Calculated properties

When the reaction 3 Ir(CH2CHCH2)3(g) + SiH2Cl2(g) → Ir3Si(s) + 9/2 CH3CHCH2(g) + 9/2 CH2CCH2(g) + 2 HCl(g) is calculated with optB88-vdW//rev-vdW-DF2 (remark: this method missed its lab check, putting depositions too far uphill), the electronic reaction energy is 1.64 eV, the reaction free energy with each gas at 1 bar (200 °C) is -4.80 eV, the reaction free energy with each gas at 1 bar (300 °C) is -6.03 eV and the reaction free energy with each gas at 1 bar (400 °C) is -7.24 eV. We ran RPBE on tungsten atom replacing aluminum at the Σ3 [1$\bar{1}$0](111) symmetric tilt grain boundary in NiAl of CsCl type (one solute atom per 0.57 nm²) (remark: not checked against measurements) and found that its Rice-Wang change in the work of separation per solute atom (negative if embrittling) (solute at its most stable site on either fracture surface) is 0.01 eV. When the point defect $\mathrm{Zn_{Si}}$ in low quartz (silicon(IV) oxide) (charge -1, spin 1/2, about C2 symmetry, nucleus: Si with 4 O at 1.58 to 1.63 Å, 1.58 Å from the atom with the most spin, mean of 2 alike) is calculated with PBEsol on HSE06 geometries, the net spin on the atom (in its Voronoi cell) is 0.002 electrons. When the $\mathrm{Zr_{Hf}}$-$\mathrm{C_{O}}$ associate in monoclinic hafnium(IV) oxide (charge +3, at a 3-fold site of O, C1 symmetry, local vibrational mode: the 2nd highest of 2, mainly a stretch of O-C) is calculated with RPBE at r2SCAN's lattice (remark: its lab check passed, but had no case like this), the harmonic wavenumber is 927 cm-1. When the reaction Et* → CH2=CH2* + H* (ligand's decomposition on a metal; following C2H6 → Et* + H) on uncovered Cu(111) surface (0.88 nm² cell) is calculated with rev-vdW-DF2//r2SCAN+rVV10 (remark: not checked against measurements), the reaction energy is 0.33 eV and the reaction energy (to the product, at the best site found) is 0.10 eV. When the ligand transfer F* + Si(CH3)4 → CH3* + SiF(CH3)3, which hands CH3 to a top La atom (originally bonded to 9 F) on LaF$_3$ surface with (0001) orientation (1.33 nm² cell) is calculated with HSE06-D3(BJ)//r2SCAN+rVV10 (remark: r2SCAN+rVV10 missed its lab check on barriers; other bonds change too), the reverse barrier (from the adsorbed products) is 0.35 eV. When the gas-phase dissociation WH → W + H is calculated with B2GP-PLYP-D3(BJ)//ωB97X-D3(BJ) (remark: not checked against measurements; a ground state's spin is unsure), the bond dissociation energy at 0 K is 2.85 eV. We ran HSE06 on r2SCAN+rVV10 geometries on a 4-layer-thick WSe$_2$ sheet with the atomic-plane sequence AbA BaB AcA CaC (sites lettered from the bottom, anions in capitals) (remark: not checked against measurements) and found that its mean electrostatic potential at layer 2's atoms minus layer 1's (from the bottom) is 7.2 mV, its mean electrostatic potential at layer 3's atoms minus layer 2's (from the bottom) is -45.4 mV and its mean electrostatic potential at layer 4's atoms minus layer 3's (from the bottom) is -8.2 mV. We ran DFT (r2SCAN) on the $\mathrm{Si_{Zr}}$-$\mathrm{C_{O}}$ associate in monoclinic zirconium(IV) oxide (space group P2$_1$/c, no. 14) (charge -2, on the O site with 4 Zr at 2.15 to 2.27 Å, atom: Zr with 6 O at 2.13 to 2.27 Å and 1 C at 2.25 Å, 2.3 Å from the defect) and found that its Bader charge of Zr (ground state) is 2.51 e and its change in the Bader charge of Zr (from the perfect crystal) is -0.15 e. When adsorbed Ru(PF$_3$) on Al-terminated RuAl(100) is calculated with optB88-vdW//rev-vdW-DF2 (remark: the same calculation in rev-vdW-DF2 missed its lab check), the formation energy (against Ru(s), HF(g), PH3(g) and H2(g)) is -2.08 eV. We ran ωB97M-V//r2SCAN+rVV10 on the reaction C5H9O2* + H2O → tBuCOOH + OH* at a full inhibitor layer of pivalic acid (bound by tBuCOOH + NH2* → C5H9O2* + NH3; 3.4 per nm²) on a-Si$_3$N$_4$ with 4.3 NH$_2$/nm² and 4.3 NH/nm² (1.16 nm² cell) (remark: r2SCAN+rVV10 missed its lab check on layers' densities and losses; its edge-sharing tetrahedra may be unusually reactive; one patch of a glass that a learned potential made; the slab has a lower form) and found that its reaction energy (from the separated reactants to the adsorbed products) is -0.82 eV, its reaction energy (from the separated reactants to the separated products) is 0.18 eV and its desorption energy of the gaseous product is 1.00 eV. We ran r2SCAN+rVV10//rev-vdW-DF2 on cyclo[C(CH$_2$CH$_3$)(SiI$_3$)CHCHCHCH]* to cyclo[C(CH$_2$CH$_3$)(SiI$_2$)CHCHCHCH]* + I* over Ni-terminated δ-Ni$_2$Si(100) (axes b < a < c) (remark: not checked against measurements) and found that its reaction energy (each species adsorbed separately) is -2.81 eV. We ran scalar-relativistic LDA on an isolated pair of neutral O and Cs atoms (lowest electronic state found, relative to the separate atoms) (remark: not checked against measurements) and found that its interaction energy (1.8 Å apart) is -3.202 eV and its interaction energy (2 Å apart) is -3.967 eV. We ran scalar-relativistic ωB97M-V on an isolated Kr⁰–Re⁰ atom pair (lowest electronic state found, relative to the separate atoms) (remark: not checked against measurements; lacks spin-orbit coupling, which matters here) and found that its interaction energy (3 Å apart) is 0.297 eV, its interaction energy (3.25 Å apart) is 0.130 eV, its interaction energy (3.5 Å apart) is 0.043 eV and its interaction energy (3.75 Å apart) is 0.001 eV. We ran r2SCAN+rVV10 on the antipolar Pbca phase of Hf$_{0.5}$Zr$_{0.5}$O$_2$ with In and Nb substituted on 12.5% and 12.5% of the cation sites, respectively (stress-free, one quasi-random Hf12Zr12In4Nb4O64 cell) (remark: not checked against measurements) and found that its energy relative to the polar Pca21 phase is -14.4 meV per formula unit. When pyridine adsorbed on bare Si(100), with buckled dimers (p(2×2)) (coverage 0.85 per nm², intact) is calculated with RPA@PBEsol//r2SCAN+rVV10 (remark: the same calculation in CCSD(T)-corrected RPA+rSE missed its lab check), the adsorption energy (negative if bound) is -1.75 eV. When the $\mathrm{H_{i}}$-$\mathrm{Si_{Ga}}$ associate in gallium mononitride (GaN) (charge 0, atom: Si with 1 H at 1.59 Å and 4 N at 1.82 to 1.93 Å, part of the defect) is calculated with PBEsol ΔSCF on r2SCAN geometries (remark: such values missed their lab check; the frozen core may make Si's shifts 10 to 20% too large), the core-level Si 2p binding-energy shift (relative to Si on Ga's site at charge +1) is -0.79 eV. When an isolated N⁰–O⁰ atom pair (lowest electronic state found, spin-unrestricted) is calculated with scalar-relativistic LDA (remark: unlike r2SCAN's), the net number of unpaired spins (0.15 Å apart) is 1. When CsCl-type LiTl (r2SCAN structure) is calculated with DFT (r2SCAN), the product ρλ of resistivity and mean free path (constant mean free path) is 8.66 ×10⁻¹⁶ Ω m². We ran r2SCAN with semicore states on an O atom (bonded to 1 Ga and 3 Zn at 1.88 to 2.06 Å) in amorphous GaZnO_x (Ga/Zn = 1/2) (defect-free, quenched sample 2) (remark: such values missed their lab check; a learned potential made the glass; the sign means little, as η is near 1) and found that its quadrupole coupling C_Q of ¹⁷O is -2.44 MHz. We ran HSE06 (relaxed in HSE06) + transition-state theory with r2SCAN prefactors on H interstitial in 1:2:1 (In:Ga:Zn) amorphous In-Ga-Zn oxide (171-atom sample no. 5) (remark: a learned potential made the glass; the activation energy is too high, to judge by measurements; the highest saddle's energy is only estimated) and found that its activation energy of the defect's diffusivity (charge +1, 100 to 400 °C) is 1.11 eV and its log10 of the diffusivity's Arrhenius prefactor in cm²/s (charge +1, 100 to 400 °C) is -1.7. When the reaction Ru(EtCp)2(g) + SiCl4(g) + H2(g) → RuSi(s) + 2 cyclo[C(CHCH3)CHCHCHCH](g) + 4 HCl(g) is calculated with r2SCAN+rVV10//rev-vdW-DF2 (remark: this method missed its lab check, putting depositions too far uphill), the electronic reaction energy is 4.66 eV, the reaction free energy with each gas at 1 bar (200 °C) is 1.92 eV, the reaction free energy with each gas at 1 bar (300 °C) is 1.42 eV and the reaction free energy with each gas at 1 bar (400 °C) is 0.91 eV. When the surface reaction SiF$_3$I* → SiF$_2$I* + F* on the Si-terminated MnP-type RhSi(011) surface (axes b < a < c) is calculated with harmonic transition-state theory on RPBE//rev-vdW-DF2 (remark: further bonds break past the saddle; the reactant is unbound in this method, so this means little), the log10 of the forward rate constant in s⁻¹ (200 °C) is 2.5, the log10 of the forward rate constant in s⁻¹ (300 °C) is 4.2 and the log10 of the forward rate constant in s⁻¹ (400 °C) is 5.4. When the reaction CH3CH2CH2* → CH3CH2CH* + H* on Al-terminated Al3Ti(110) is calculated with harmonic transition-state theory on rev-vdW-DF2 (remark: this method missed its lab check on barriers), the log10 of the forward rate constant in s⁻¹ (200 °C) is 3.7, the log10 of the forward rate constant in s⁻¹ (300 °C) is 5.2, the log10 of the forward rate constant in s⁻¹ (400 °C) is 6.4 and the log10 of the backward rate constant in s⁻¹ (300 °C, per site at unit coverages) is 6.4.